| compound | system | functional | remark | result |
|---|---|---|---|---|
| CCC adsorbed on the Mo (321) facet | - | rev-vdW-DF2 | - | shortest bond from adsorbate C to surface Mo 2.13 Å; longest C-C bond length within the adsorbate 1.46 Å |
| benzaldehyde adsorbed on bare β-Mo2N(001) | coverage 0.69 per nm², intact | r2SCAN+rVV10 | the surface is metastable, as it has a lower form | shortest bond from adsorbate C to surface Mo 2.21 Å; shortest bond from adsorbate O to surface Mo 2.24 Å; largest change in C-O bond length on adsorption 0.145 Å; largest change in C-C bond length on adsorption 0.090 Å; largest change in C-H bond length on adsorption -0.019 Å |